Computed values

* amorphous HfO2 surface with OH at an areal density of 6.7 nm⁻², Cl atom (in Cl3Zr; bonded to Zr, and to Hf of the surface) of the adsorbed product of the step O-H* + ZrCl4 → O-ZrCl3* + HCl, adsorption density 0.84 nm⁻²: PBEsol ΔSCF on r2SCAN+rVV10 geometries (remark: not checked against measurements; one small patch, and a learned potential made the glass; the product may have lower forms) E_B(Cl 2p3/2) − E_B(Cl 2p3/2, Cl bonded to Zr in ZrCl4 gas) -2.85 eV